aqueous species TeO(H2PO4)2(OH)3⁻, octahedral, singlet, ligand bound by 2 phosphoryl O, protonated at phosphoryl O ×4; ligand, in any protonation state: phosphate
functional: B3LYP-D4/C-PCM with no outer waters
shortest interatomic distance from Te to the ligand's phosphoryl O: 2.044 Å
longest tellurium–phosphoryl O bond length: 2.066 Å
bond length R(Te–O_oxo): 1.884 Å
minimum tellurium–oxygen bond length to an OH ligand: 1.946 Å
longest Te–OH bond: 1.965 Å